1. Sc4Ni7Ge6 (Im-3m): DFT-r2SCAN real part of the dielectric function at 633 nm -2.7, imaginary part of the dielectric constant at a wavelength of 633 nm 17
2. Zr4Zn2S (C2/m): DFT-r2SCAN real part of the dielectric function at 633 nm -0.39, imaginary part of the dielectric constant at a wavelength of 633 nm 17
3. La2RhAgZn4 (Amm2): DFT-r2SCAN real part of the dielectric function at 633 nm -1.9, imaginary part of the dielectric constant at a wavelength of 633 nm 21
4. ordered Hf0.5Zr0.5Mo2 (F-43m): DFT-r2SCAN real part of the dielectric function at 633 nm 1.8, imaginary part of the dielectric constant at a wavelength of 633 nm 41